First-principles data

FeCe₂O₂S₂ (C2/m) / r²SCAN / avg. Bader vol. (Ce): 18.6 Å³ / avg. Bader vol. (Fe): 11.0 Å³ / avg. Bader vol. (O): 12.3 Å³ / avg. Bader vol. (S): 26.5 Å³
Tb₂NdK₃S₆ (C2/m) / r²SCAN+rVV10 / energy separation ΔE to the next valence band: 0.00 eV